{"formula": "Y3ThBi4", "sg": "Cmmm", "xc": "r2SCAN+rVV10", "ΔEf [eV per atom]": -1.05}